Computed values

| Compound | Theory | Theoretical band gap by G0W0, before the exciton [eV] |
|---|---|---|
| 2H-GaS | G₀W₀@r2SCAN, before the exciton | 2.81 |